Within HSE06 on r²SCAN geometries, a Ga atom (bonded to 5 O; 2.59 Å from the defect) at interstitial H (charge +1; as a hydroxyl; nearest metals Ga at 2.5 Å, In at 2.6 Å, Ga at 2.6 Å, In at 2.6 Å and Ga at 2.7 Å) in amorphous In-Ga oxide (In:Ga = 1:5) (remark: such values missed their lab check; a learned potential made the glass) is found to have a quadrupole coupling C_Q of ⁷¹Ga of 9.7 MHz.